Computed values

| Crystal | Symmetry | System | Method | Calculated energy band gap [eV] |
|---|---|---|---|---|
| Cs2HfBr5I | I4mm, No. 107 | biaxially strained by +1% in the (110) plane | sX-LDA | 3.30 |
| NaCaAs | F-43m | on the lattice of NaCaP | HSE06 | 2.48 |
| ordered Ga2S0.5Se2.5 | C2/m, No. 12 | - | r²SCAN | 0.00 |
| IrSF | P3m1, No. 156 | - | DD-PBE0 | 2.15 |